Task: estimate the rev-vdW-DF2 result for the reaction CuCl* → Cu* + Cl* on Al-terminated θ-CuAl2(001) precovered with 21.9 Cu per nm² (1.46 nm² cell) (remark: this method missed its lab check on clean surfaces' barriers; the layer has a lower arrangement that the search missed; the surface itself rearranges; the layer rearranges into a lower form than its reference; the layer is metastable; no saddle was found on the path; a reactant or product has no intact minimum; the top lies below the separated reactants or products).
Answer: E_max of the proposed path vs. gas-phase reactant -3.22 eV

Q: What does HSE06 on r2SCAN geometries give for an In atom (with a share of the trapped electrons; neighbours O at 2.08, 2.12, 2.13 and 2.22 Å; nearest metal In at 2.88 Å; 3.37 Å from the defect) at interstitial H (charge -1; as a hydroxyl; nearest metals In at 2.5 Å, Ga at 2.5 Å, Ga at 2.6 Å, Zn at 2.6 Å and In at 3.1 Å) in InGaZnO₄ (amorphous, low density, 5.53 g/cm³) (remark: such values missed their lab check, which had only other elements; a learned potential made the glass; metals trap two of the electrons, and in HSE06 such forms are almost never as stable as charge +1; includes a lasting rearrangement of the glass)?
A: The C_Q (e²qQ/h) of ¹¹⁵In is -170 MHz and the asymmetry parameter η of the electric field gradient tensor is 0.51.

Q: What does r²SCAN give for an In atom (neighbours O at 2.14, 2.21, 2.24, 2.26 and 2.26 Å; nearest metal Zn at 2.95 Å; 4.81 Å from the defect) at an O vacancy holding one H (charge 0; as H on metal; the missing O was bonded to 3 In and 1 Ga; nearest metals Ga at 1.8 Å, In at 2.4 Å, In at 2.5 Å, In at 2.6 Å and Ga at 3.4 Å) in amorphous InGaZnO_x (In/Ga/Zn molar ratio 2/1/2) (remark: not checked against measurements; a learned potential made the glass; it may ionize in a larger cell; this method's Ga and In couplings were 30 to 70% too small in two measured radicals; the isotropic part lacks core polarization; this form is never the stable one in HSE06)?
A: The A_iso(¹¹⁵In) is 51.5 MHz, the ¹¹⁵In hyperfine coupling tensor principal component (smallest in magnitude) is 50.8 MHz, the ¹¹⁵In hyperfine interaction along the principal axis of second-strongest coupling is 50.9 MHz and the ¹¹⁵In hyperfine interaction along the principal axis of strongest coupling is 52.9 MHz.

Q: What does LAK + Boltzmann transport with a constant mean free path give for B2 ScCd (Pm-3m) (r2SCAN structure) (remark: not checked against measurements)?
A: The transverse orbital magnetoresistance Δρ/ρ at Bλ = 100 T nm (averaged over three axes) is 0.84 %, the transverse orbital magnetoresistance Δρ/ρ at Bλ = 1000 T nm (averaged over three axes) is 20 %, the orbital contribution to the longitudinal magnetoresistance at Bλ = 100 T nm, averaged over x, y and z is 0.18 % and the orbital contribution to the longitudinal magnetoresistance at Bλ = 1000 T nm, averaged over x, y and z is 2.9 %.

Task: estimate the r2SCAN ΔSCF result for a Zn atom (with a share of the trapped electrons; neighbours O at 1.90, 2.03 and 2.14 Å; nearest metal In at 2.45 Å; 2.64 Å from the defect) at interstitial H (charge -1; as a hydroxyl; nearest metals Ga at 2.5 Å, Zn at 2.6 Å, Zn at 2.6 Å, In at 2.6 Å and Zn at 2.7 Å) in amorphous InGaZnO_x (In/Ga/Zn molar ratio 1/1/4) (remark: not checked against measurements; a learned potential made the glass; it may ionize in a larger cell; metals trap two of the electrons, and in HSE06 such forms are almost never as stable as charge +1; without the cell's charged background, about 0.2 eV higher per unit of positive charge).
Answer: Zn 2p BE shift vs. mean Zn BE of the defect-free film -0.01 eV

Task: estimate the rev-vdW-DF2 on r2SCAN+rVV10 geometries result for one Ti adatom on free-standing monolayer 1H-MoS₂ with one Mo replaced by Nb (remark: the same calculation in r2SCAN+rVV10 missed its lab check).
Answer: adsorption energy at the most stable site, relative to the isolated atom (positive = bound) 4.19 eV, energy of the transition state for crossing the sheet, with the free atom as zero -1.14 eV, energy of the lowest-energy site referenced to the adatom on the pristine sheet -1.47 eV and energy relative to an adatom on the pristine sheet at the transition state for passing through 1.58 eV

Task: estimate the r²SCAN result for P at the Σ11 (332)[1-10] symmetric tilt grain boundary in bcc Mo (one solute atom per 0.93 nm²) (remark: not checked against measurements).
Answer: E_seg^FS (substitutional site in bulk Mo → most stable site on either fracture surface, negative = bound) -2.71 eV

Task: estimate the ωB97M-V//ωB97X-D3(BJ) result for gaseous WF(OH)⁺ (cation of: fluoro(hydroxo)tungsten).
Answer: ground-state multiplicity 4